DFT results

compound	system	theory	remark	total Bader charge of the molecule [e]	length of the molecule's longest bond [Å]	max. glass-atom displacement [Å]	E_strain (glass) [eV]
low-density amorphous form of SiO₂	one CO2 molecule, TS geometry at one supercell's bottleneck, centred 3.01 Å from the nearest atom of the empty host, with a closest C–O contact of 3.00 Å	r2SCAN+rVV10	the glass is a bond-switching model; what the saddle joins is unconfirmed; a lower path may be missing; the top is approximate, as no saddle converged	-0.01	1.169	0.03	0.00